Simulation summary

## W3MoSi8 in P2/m, neutral W vacancy (site 2 of 2), 24-atom cell
PBE results
average displacement of first-nearest-neighbor atoms away from the defect site: -0.060 Å
maximum change in position of a host atom: 0.083 Å